First-principles data

Q: What does HSE06 ΔSCF on r2SCAN geometries give for a Zn atom (neighbours O at 1.89, 1.94 and 2.07 Å; H at 1.66 Å; nearest metal Zn at 2.73 Å; 1.66 Å from the defect) at an O vacancy holding one H (charge +1; as H on metal; the missing O was bonded to 4 Zn; nearest metals Zn at 1.9 Å, Zn at 2.0 Å, Zn at 2.0 Å, Zn at 2.4 Å and Zn at 3.1 Å) in amorphous Ga-Zn oxide (Ga:Zn = 1:5) (remark: not checked against measurements; a learned potential made the glass; without the cell's charged background, about 0.2 eV higher per unit of positive charge)?
A: The ΔEB(Zn 2p) with respect to the pristine-film Zn average is 0.37 eV.

Q: What does DFT-r2SCAN give for boron arsenide (BAs) [F-43m, No. 216] (in tension along [211], other stresses relaxed)?
A: The tensile stress (true) at 1% extension is 3.12 GPa, the tensile stress (true) at 2.5% extension is 7.53 GPa, the tensile stress (true) at 5% extension is 14.2 GPa, the tensile stress (true) at 7.5% extension is 19.8 GPa, the tensile stress (true) at 10% extension is 24.4 GPa and the tensile stress (true) at 12.5% extension is 27.8 GPa.

Task: estimate the DFT-HSE06 result for a nearest-neighbor Sr_{La}–Y_{La} pair in hexagonal lanthanum oxide (charge 0, spin 1/2, about C1 symmetry, nucleus: La with 7 O at 2.32 to 2.79 Å, 4.77 Å from the atom with the most spin) (remark: a lower, rearranged state exists; the isotropic part lacks core polarization).
Answer: ¹³⁹La Fermi contact hyperfine coupling 8.74 MHz and lanthanum-139 axial hyperfine parameter b (with A∥ = a + 2b) 4.76 MHz

Task: estimate the r2SCAN with HSE06 band edges result for the Li_{La} defect in rhombohedral lanthanum aluminate (in the growth that favours it most, with chemical potentials relative to the elements of -2.97 eV for Li and -8.05 eV for La) (remark: not checked against measurements).
Answer: defect formation energy at the valence band maximum (q = 0) 4.44 eV, defect formation energy at the valence band maximum (q = -2) 5.68 eV and defect formation enthalpy with the Fermi energy at midgap 0.37 eV

Q: What does optB86b-vdW on r2SCAN geometries give for Y diffusion by exchange with a vacancy in nickel monoaluminide (NiAl) [Pm-3m, No. 221] (on Al's site, paired with a vacancy of Al, rich limits set by the pure elements or spontaneous vacancies, ignoring other compounds) (remark: the same calculation in r2SCAN missed its lab check; diffusion in real samples may be far faster)?
A: The diffusion activation energy at the equilibrium vacancy concentration under Ni-rich conditions is 2.21 eV and the diffusion activation energy at the equilibrium vacancy concentration under Al-rich conditions is 3.27 eV.

Q: What does r2SCAN+rVV10 give for the reaction Si-O + HCl → Si-Cl + H-O of one molecule with one Si-O bond in amorphous SiOₓ with x = 1.75 (modelled as Si40O70) (at one 1.62 Å bond picked as typical, with the attacked Si bonded to 4 O, and the leaving O to 2 Si at an angle of 127° to the bond, with the molecule beside it, before it reacts) (remark: the glass is a bond-switching model)?
A: The Si–O distance for the scissile bond (attacked to departing atom) is 1.63 Å, the internuclear distance r between the attacked silicon and the chlorine of the attacking molecule is 4.43 Å, the distance d(Cl–H) between the molecule's Cl and the H being transferred is 1.29 Å and the d(O_leaving–H_transferred) is 1.97 Å.

Task: estimate the r2SCAN on HSE06 geometries result for a nearest-neighbor Zn_{Si}–Na_{i} pair in silicon (Si) (charge 0, spin 1/2, about Cs symmetry, nucleus: Si with 4 Si at 2.35 to 2.36 Å, 6.05 Å from the atom with the most spin, mean of 2 alike) (remark: probably depends on the cell's size; the isotropic part lacks core polarization).
Answer: ²⁹Si Fermi contact term -8.89 MHz and ²⁹Si dipolar hyperfine coupling T (A∥ = a_iso + 2T) -3.59 MHz

Q: What does TASK give for the Si-site vacancy in the interface region of SiO2 on a 4H-SiC(1-100) substrate (3.8 Å into the 4H-SiC from interface 2, at a site bonded to 4 C) (remark: one site in one model; a metastable level in HSE06; the defect moves or rebonds away from this site; the same calculation in HSE06 missed its lab check)?
A: The ε(0/-1) − E_VBM, 4H-SiC is 1.20 eV.

Task: estimate the PBEsol on rescaled r2SCAN geometries result for one additional S atom incorporated in an amorphous TiN matrix (mean over cells, most stable site half filled in equilibrium with ideal triplet S2 gas) (remark: not checked against measurements; a site's energy may be too low, if the glass itself settled; a most stable site has a host atom moved to another place, and a lower one may have been missed; a learned potential made the glass).
Answer: decadic logarithm of the 25 °C gas pressure in bars -99.3, decadic logarithm of the 100 °C gas pressure in bars -77.3 and decadic logarithm of the 400 °C gas pressure in bars -38.5

Task: estimate the DFT-r2SCAN result for oxygen vacancy (V_O) in the vicinity of the Al2O3/GaN(0001) interface (1.1 Å into the amorphous Al2O3 from interface 1, the Ga face, (0001), of GaN against Al2O3) (remark: one site in one model; a metastable level in HSE06; includes a wider rearrangement of the stack; a lower structure may be missing; the same calculation in HSE06 missed its lab check).
Answer: (+2/+1) charge transition level above the VBM of GaN 1.85 eV

Task: estimate the DFT-HSE06 result for Ca on Ga's site next to Fe on Ga's site in wurtzite GaN [P63mc] (charge +1, spin 5/2, about Cs symmetry, nucleus: Fe with 4 N at 1.83 to 1.94 Å, part of the defect and with the most spin) (remark: transition-metal guests' couplings missed their lab check; the ground state is unsure; the orbital term is left out, and may be large).
Answer: A_iso(⁵⁷Fe) -11.0 MHz and anisotropic ⁵⁷Fe hyperfine coupling constant b (A∥ = a + 2b) -1.17 MHz

Q: What does r2SCAN+rVV10 on rescaled rev-vdW-DF2 geometries give for a subsurface S interstitial in CoSi2(110) (Co/Si termination) (1.2 S atoms/nm², most stable site up to 2.15 Å deep) (remark: the same calculation in rev-vdW-DF2 missed its lab check on pure metals; metastable, as a structure with a displaced host atom lies over 1 eV lower)?
A: The energy of absorption of sulfur with respect to gaseous H2S minus H2 (negative when exothermic) is 3.43 eV and the relative energy (on-surface sulfur taken as zero) is 4.77 eV.